Simulation summary

compound; symmetry; theory; remark; result; measured
CeZnGe; P6_3/mmc; r2SCAN; the magnetic order is undecided; "maximum local moment m_max 1.05 Bohr magnetons; μ_0M_s 0.00 T; absolute DOS spin polarization at E_F 0.00 %; energy change from FM to the most stable non-FM ordering 0.0 meV per magnetic atom"; -
SrNi5P2; Immm; r2SCAN; the magnetic order is undecided; "maximum local moment m_max 0.13 Bohr magnetons; μ_0M_s 0.05 T; absolute DOS spin polarization at E_F 13 %; energy change from FM to the most stable non-FM ordering 0.0 meV per magnetic atom"; -
La2CoO4; P4_2/ncm; r²SCAN+U; -; "maximum local moment m_max 2.47 Bohr magnetons; μ_0M_s 0.00 T; energy change from FM to the most stable non-FM ordering -84 meV per magnetic atom"; La2CoO4 (Cmce): ordered moment 2.9 μB (for Co)
Hf3MnCo8; R3m; r2SCAN; -; "maximum local moment m_max 3.78 Bohr magnetons; μ_0M_s 0.98 T; absolute DOS spin polarization at E_F 50 %; energy change from FM to the most stable non-FM ordering 25 meV per magnetic atom"; -
BaSrZrNbO6; F-43m; HSE06; -; "maximum local moment m_max 0.18 Bohr magnetons; μ_0M_s 0.04 T"; -
Y2Co2Zn; Immm; PBEsol; the magnetic order is undecided; "maximum local moment m_max 0.30 Bohr magnetons; μ_0M_s 0.00 T; absolute DOS spin polarization at E_F 0.00 %; energy change from FM to the most stable non-FM ordering -2 meV per magnetic atom"; -
Mg4VO5; R-3m; r²SCANh; -; "maximum local moment m_max 2.16 Bohr magnetons; μ_0M_s 0.00 T; energy change from FM to the most stable non-FM ordering -311 meV per magnetic atom"; -
CaFe3Al9; C2/m; r2SCAN; -; "maximum local moment m_max 2.07 Bohr magnetons; μ_0M_s 0.30 T; absolute DOS spin polarization at E_F 16 %; energy change from FM to the most stable non-FM ordering 27 meV per magnetic atom"; -
Ca2Ni2In; Cmmm; r2SCAN; the magnetic order is undecided; "maximum local moment m_max 0.12 Bohr magnetons; μ_0M_s 0.02 T; absolute DOS spin polarization at E_F 6 %; energy change from FM to the most stable non-FM ordering 0.0 meV per magnetic atom"; -